Within r²SCAN, Mg3Ag2Al in P4/mmm is found to have an Ag 4d PDOS at E_F (states/eV/Ag atom) of 0.025 and an Al 3p PDOS at E_F (states/eV/Al atom) of 0.37. Within r²SCAN, YRuAl₅ in P4/mmm is found to have an Y 4d PDOS at E_F (states/eV/Y atom) of 0.43, a Ru 4d PDOS at E_F (states/eV/Ru atom) of 0.52 and an Al 3p PDOS at E_F (states/eV/Al atom) of 0.22. Mg₂Ir₅InSi₂ in P4/mbm was studied in r²SCAN, where its Ir 5d PDOS at E_F (states/eV/Ir atom) equals 0.33, its In 5s PDOS at E_F (states/eV/In atom) equals 0.029, its In 5p PDOS at E_F (states/eV/In atom) equals 0.26 and its Si 3p PDOS at E_F (states/eV/Si atom) equals 0.14. Sc₄Rh₂PdAg in R3̄m was studied in r²SCAN, where its Sc 3d PDOS at E_F (states/eV/Sc atom) equals 0.52, its Rh 4d PDOS at E_F (states/eV/Rh atom) equals 0.40, its Pd 4d PDOS at E_F (states/eV/Pd atom) equals 0.17 and its Ag 4d PDOS at E_F (states/eV/Ag atom) equals 0.078. Within r2SCAN+rVV10, Ba₅Te₄I in Immm is found to have a Ba 5d PDOS at E_F (states/eV/Ba atom) of 0.51, a Te 5s PDOS at E_F (states/eV/Te atom) of 0.001, a Te 5p PDOS at E_F (states/eV/Te atom) of 0.032 and an I 5p PDOS at E_F (states/eV/I atom) of 0.018. Within r²SCAN, PdCu₂Zn₅ in I4/mmm is found to have a Pd 4d PDOS at E_F (states/eV/Pd atom) of 0.18, a Cu 3d PDOS at E_F (states/eV/Cu atom) of 0.069 and a Zn 3d PDOS at E_F (states/eV/Zn atom) of 0.006. Within r2SCAN+rVV10, PtTe in R3̄m is found to have a Pt 5d PDOS at E_F (states/eV/Pt atom) of 0.27, a Te 5s PDOS at E_F (states/eV/Te atom) of 0.016 and a Te 5p PDOS at E_F (states/eV/Te atom) of 0.61. Ac₄AgO₇ in C2/m was studied in r²SCAN, where its Ag 4d PDOS at E_F (states/eV/Ag atom) equals 0.21, its Ac 6d PDOS at E_F (states/eV/Ac atom) equals 0.004, its Ac 5f PDOS at E_F (states/eV/Ac atom) equals 0.002 and its O 2p PDOS at E_F (states/eV/O atom) equals 0.051. Within r²SCAN, Sc₅As₂Te₂ in Cmce is found to have a Sc 3d PDOS at E_F (states/eV/Sc atom) of 0.74, an As 4s PDOS at E_F (states/eV/As atom) of 0.009, an As 4p PDOS at E_F (states/eV/As atom) of 0.061, a Te 5s PDOS at E_F (states/eV/Te atom) of 0.003 and a Te 5p PDOS at E_F (states/eV/Te atom) of 0.041. Nb₃CuC in Cmcm was studied in r²SCAN, where its Nb 4d PDOS at E_F (states/eV/Nb atom) equals 1.11, its Cu 3d PDOS at E_F (states/eV/Cu atom) equals 0.30 and its C 2p PDOS at E_F (states/eV/C atom) equals 0.074. Within r²SCAN, In₂Ga in I4/mcm is found to have an In 5s PDOS at E_F (states/eV/In atom) of 0.12, an In 5p PDOS at E_F (states/eV/In atom) of 0.26, a Ga 4s PDOS at E_F (states/eV/Ga atom) of 0.10 and a Ga 4p PDOS at E_F (states/eV/Ga atom) of 0.26. Fe₆Co in R3̄ was studied in r²SCAN, where its Fe 3d PDOS at E_F (states/eV/Fe atom) equals 0.61 and its Co 3d PDOS at E_F (states/eV/Co atom) equals 0.29. Pt8Cu2Au in C2/m was studied in r²SCAN, where its Pt 5d PDOS at E_F (states/eV/Pt atom) equals 1.13, its Cu 3d PDOS at E_F (states/eV/Cu atom) equals 0.37 and its Au 5d PDOS at E_F (states/eV/Au atom) equals 0.34. Bi₈Te₃ in R3̄m was studied in r2SCAN+rVV10, where its Bi 6s PDOS at E_F (states/eV/Bi atom) equals 0.005, its Bi 6p PDOS at E_F (states/eV/Bi atom) equals 0.057, its Te 5s PDOS at E_F (states/eV/Te atom) equals 0.011 and its Te 5p PDOS at E_F (states/eV/Te atom) equals 0.022. Zn₃GaAl in C2/m was studied in r²SCAN, where its Zn 3d PDOS at E_F (states/eV/Zn atom) equals 0.008, its Ga 4s PDOS at E_F (states/eV/Ga atom) equals 0.075, its Ga 4p PDOS at E_F (states/eV/Ga atom) equals 0.36 and its Al 3p PDOS at E_F (states/eV/Al atom) equals 0.25. K₃CuF₇ in P4/mbm was studied in r²SCAN, where its Cu 3d PDOS at E_F (states/eV/Cu atom) equals 1.25 and its F 2p PDOS at E_F (states/eV/F atom) equals 0.76. Sr₃Zn₄Sn₄ in Immm was studied in r²SCAN, where its Sr 4d PDOS at E_F (states/eV/Sr atom) equals 0.39, its Zn 3d PDOS at E_F (states/eV/Zn atom) equals 0.009, its Sn 5s PDOS at E_F (states/eV/Sn atom) equals 0.025 and its Sn 5p PDOS at E_F (states/eV/Sn atom) equals 0.34. Within r²SCAN, Ni₅PtSn₂ in I4/mmm is found to have a Ni 3d PDOS at E_F (states/eV/Ni atom) of 0.60, a Pt 5d PDOS at E_F (states/eV/Pt atom) of 0.25, a Sn 5s PDOS at E_F (states/eV/Sn atom) of 0.002 and a Sn 5p PDOS at E_F (states/eV/Sn atom) of 0.062. ThNiIn in P-62m was studied in r²SCAN, where its Th 6d PDOS at E_F (states/eV/Th atom) equals 0.67, its Th 5f PDOS at E_F (states/eV/Th atom) equals 0.16, its Ni 3d PDOS at E_F (states/eV/Ni atom) equals 0.23, its In 5s PDOS at E_F (states/eV/In atom) equals 0.015 and its In 5p PDOS at E_F (states/eV/In atom) equals 0.28. NiMnSe2 in P4/mmm was studied in r2SCAN+rVV10, where its Ni 3d PDOS at E_F (states/eV/Ni atom) equals 0.20, its Mn 3d PDOS at E_F (states/eV/Mn atom) equals 0.048 and its Se 4p PDOS at E_F (states/eV/Se atom) equals 0.077. Within r²SCAN, Mg3Mo2Al18 in Fd-3m is found to have a Mo 4d PDOS at E_F (states/eV/Mo atom) of 0.58 and an Al 3p PDOS at E_F (states/eV/Al atom) of 0.15. Within r2SCAN+rVV10, Hf2SbSe6 in C2/m is found to have a Hf 5d PDOS at E_F (states/eV/Hf atom) of 0.18, a Sb 5s PDOS at E_F (states/eV/Sb atom) of 0.35, a Sb 5p PDOS at E_F (states/eV/Sb atom) of 0.018 and a Se 4p PDOS at E_F (states/eV/Se atom) of 0.20. Within r²SCAN, Ni₂Cu₈Zn in C2/m is found to have a Ni 3d PDOS at E_F (states/eV/Ni atom) of 0.74, a Cu 3d PDOS at E_F (states/eV/Cu atom) of 0.11 and a Zn 3d PDOS at E_F (states/eV/Zn atom) of 0.011. Ag₂MgSbSe₄ in I4̄ was studied in r2SCAN+rVV10, where its Ag 4d PDOS at E_F (states/eV/Ag atom) equals 0.13, its Sb 5s PDOS at E_F (states/eV/Sb atom) equals 0.64, its Sb 5p PDOS at E_F (states/eV/Sb atom) equals 0.032 and its Se 4p PDOS at E_F (states/eV/Se atom) equals 0.66.